{"formula": "Rh₂SrZn", "sg": "R3̄m, no. 166", "xc": "PBEsol", "bulk modulus K [GPa]": 81}
{"formula": "AsPd₂SiSr", "sg": "I4mm, no. 107", "xc": "HSE12", "volume [Å³ per atom]": 18.8}
{"formula": "Cu₂S₂SnTe₂Zn", "sg": "Fmm2, no. 42", "case": "at 8 GPa", "xc": "PBEsol", "theoretical bandgap energy [eV]": 0.00}
{"formula": "K₂Mg₂O₇Si₂", "sg": "P3̄1m, no. 162", "case": "at 1.5 GPa", "xc": "HSE06", "lattice parameter a [Å]": 5.069, "cell parameter along the c axis [Å]": 6.566, "ρ_calc [g/cm^3]": 3.353, "mean nearest-neighbour distance [Å]": 1.875, "minimum distance from K to its nearest neighbors [Å]": 2.729, "largest K–ligand distance in the first coordination shell [Å]": 3.380}
{"formula": "AuRhZnZr", "sg": "I4̄m2, no. 119", "xc": "PBEsol", "remark": "doubtful", "resistivity ρ at 300 K [μΩ·cm]": 46.7}
{"formula": "BrC₂NO", "sg": "P1̄, no. 2", "case": "at 1.5 GPa", "xc": "DD-PBE0", "theoretical bandgap energy [eV]": 5.96}
{"formula": "HgNa₂SSe₃Si", "sg": "Cm, no. 8", "xc": "HSE06", "ΔE_f [eV/atom]": -0.78}
{"formula": "V3MoRu2", "sg": "P4/mmm", "xc": "SG4", "D(E) averaged from about 0.2 eV below to about 0.2 eV above E_F [states/eV per atom]": 0.948}
{"formula": "NiAs-type PtSn", "sg": "P6₃/mmc, no. 194", "case": "+0.75% biaxial strain in the (0001) plane", "xc": "HISS", "wavenumber of the lowest-lying optical phonon at the Brillouin zone centre (negative if imaginary) [cm^-1]": 76.84}
{"formula": "AlCsTe₂", "sg": "I4/mcm, no. 140", "xc": "TPSS", "ΔE_f [eV/atom]": -0.83}
{"formula": "La₂LuO₃", "sg": "P3̄m1, no. 164", "xc": "PBEsol", "remark": "without LO-TO splitting", "highest Γ-point phonon frequency [cm^-1]": 422}
{"formula": "CuRhTi", "sg": "C2/c, no. 15", "case": "+1.5% biaxial strain in the (010) plane", "xc": "BLYP", "volume [Å³ per atom]": 15.1}